Simulation summary

Compound  Symmetry  Case  Method  Remark  Result
amorphous In-Ga-Zn oxide (In:Ga:Zn = 1:3:2)  -  O atom (bonded to 1 In, 2 Ga and 1 Zn; to 2 In and 1 Zn without the defect; 2.91 Å from the defect) at interstitial H (charge -1; as a hydroxyl; nearest metals Ga at 2.4 Å, Zn at 2.5 Å, In at 2.6 Å, Zn at 2.8 Å and Zn at 2.8 Å)  HSE06 on r2SCAN geometries  such values missed their lab check; a learned potential made the glass; metals trap two of the electrons, and in HSE06 such forms are almost never as stable as charge +1  oxygen-17 quadrupolar coupling C_Q 3.60 MHz
rhombohedral Bi<sub>2</sub>Se<sub>3</sub>  R-3m, #166  Ca<sub>Bi</sub>  HSE06 + a hydrogenic model with r2SCAN's band mass  spin-orbit coupling matters here, and is left out; this method missed its lab check  (0/−1) defect level above the top of the valence band 0.00 eV; (0/−1) defect level below the bottom of the conduction band 0.84 eV
reactant complex of the gas-phase oxidative addition MoHCp(CO)2 + HI → MoH2CpI(CO)2  -  calculated as a singlet  r2SCAN-D4//ωB97X-D3(BJ)  not checked against measurements  enthalpy relative to the separated reactants at 298 K -81.8 kJ mol⁻¹
the reaction (CH3)2NNH2* → CH3N(CH2)NH2* + H* on Mo(110) precovered with 2.9 (CH3)3CN per nm²  -  1.75 nm² cell  harmonic transition-state theory on optB88-vdW//rev-vdW-DF2  the same calculation in rev-vdW-DF2 missed its lab check on clean surfaces' barriers; any barrier to entering the layer is left out; may be too fast, as any rise to the separated fragments isn't counted  log10 of the reactive uptake coefficient at 300 °C, excluding site blocking by the layer -4.3
bixbyite In2O3  Ia-3  Ir on In's site, on the In site with 6 O neighbours at a mean 2.18 Å, net spin 2 μB at charge +2 and 1 μB at charge +1  DD-r2SCAN  from an extrapolated curve; such barriers missed their lab check, and real ones can be far lower  classical electron capture barrier at charge +2 from the configuration coordinate diagram 0.34 eV
outward migration of oxygen at the Ni/Si-terminated (010) surface of NiSi  -  axes b < a < c, 1.7 O atoms/nm², from its most stable site up to 2.15 Å deep to that on the surface  RPBE + harmonic transition-state theory on rescaled rev-vdW-DF2 geometries and vibrations  not checked against measurements; a whole plane shifted sideways, so it may depend on the slab's size; a lower route may have been missed; rough, as the saddle is mainly a motion of other atoms  log10 k (k in s⁻¹) at 200 °C 7.1; log10 k (k in s⁻¹) at 300 °C 8.1; log10 k (k in s⁻¹) at 400 °C 8.9
hydroxylated monoclinic HfO<sub>2</sub>(001) slab carrying 7.6 bridging OH groups per square nanometer  -  band of the O-H stretch of OH bonded to two Hf (4 modes per cell), slab model with a cell area of 1.1 nm²  HSE06-D3(BJ)  -  bond length averaged over the stretching bonds 0.957 Å
the transition state of the gas-phase protolysis TaBr5 + (CH3)3CNH2 → Ta((CH3)3CNH)Br4 + HBr  -  singlet path  ωB97X-D3(BJ)  -  Ta-Br distance (breaking bond) 2.96 Å; Mayer bond order of the breaking Ta–Br bond 0.42; H-N distance (breaking bond) 1.70 Å; Mayer bond order of the breaking H–N bond 0.12; incipient Ta–N bond distance 2.03 Å; Mayer's bond order for the nascent tantalum-nitrogen bond 1.03
BAs (F-43m) with C on 6.25% of the B sites (2.3×10²¹ cm⁻³)  -  periodic array of neutral dopants, at the undoped r2SCAN lattice, no spin-orbit coupling  LAK on r2SCAN geometries  the same calculation in HSE06 missed its lab check; the band is ill-defined at some k-points; the Fermi level is uncertain  Fermi energy measured from the top of the valence band 2.013 eV
amorphous In-Ga-Zn oxide (In:Ga:Zn = 1:1:2)  -  Zn atom (with a share of the trapped electrons; neighbours O at 1.97, 2.05 and 2.12 Å; nearest metal In at 2.60 Å; 2.46 Å from the defect) at interstitial H (charge -1; as a hydroxyl; nearest metals Zn at 2.5 Å, Zn at 2.5 Å, Zn at 2.7 Å, Ga at 2.8 Å and In at 3.1 Å)  r2SCAN ΔSCF  not checked against measurements; a learned potential made the glass; it may ionize in a larger cell; metals trap two of the electrons, and in HSE06 such forms are almost never as stable as charge +1; includes a lasting rearrangement of the glass; without the cell's charged background, about 0.2 eV higher per unit of positive charge  core-electron binding energy shift ΔCEBE of Zn 2p from the Zn mean in the defect-free film -0.46 eV
amorphous Ga-Zn oxide (Ga:Zn = 1:1)  -  Zn atom (bonded to 4 O; 3.22 Å from the defect) at an O vacancy with one H 3.9 Å away (charge -1; as H on metal; the missing O was bonded to 3 Ga; the metals nearest to the vacant site are Ga at 1.3 Å, Ga at 1.5 Å, Zn at 1.8 Å, Zn at 3.2 Å and Zn at 3.3 Å)  DFT-r2SCAN  not checked against measurements; a learned potential made the glass; metals trap two of the electrons; without the cell's charged background, about 0.2 eV higher per unit of positive charge; with the core hole its sign may differ  initial-state ΔBE(Zn 1s) vs. the Zn mean in the defect-free film -0.03 eV; Zn 1s BE shift (initial state only, same atom, defective minus pristine) -0.05 eV
nitrogen incorporated in place of oxygen in a low-density amorphous InGaZnO<sub>4</sub> network (mass density 4.75 g/cm³)  -  O site, original bond lengths 1.84 Å (Ga), 2.04 Å (In), 2.11 Å (In)  DFT-r2SCAN  a learned potential made the glass; not checked against measurements, and a related check on crystals missed; the RPA puts such levels lower in energy; one site in one model  (+1/−1) defect level below the bottom of the conduction band 0.45 eV